1. Ba1 C2 O6 Pb1 [C2/c]: DFT (r2SCAN) CBM effective mass 1.70 mₑ
2. Rb3NaPbO4 [P21/c]: DFT (r2SCAN) average partial charge on rubidium by Bader partitioning 0.82 e, average partial charge on sodium by Bader partitioning 0.86 e, average partial charge on lead by Bader partitioning 1.79 e, average partial charge on oxygen by Bader partitioning -1.28 e
3. cubic Sr₂CrSbO₆: r²SCAN+U absolute value of the spin moment μ_S at the Cr site (SOC included) 2.41 μB
4. Cl5 K2 Pb1 Rb1 [Immm]: r²SCAN+rVV10 energy offset between the first and second valence bands 1.32 eV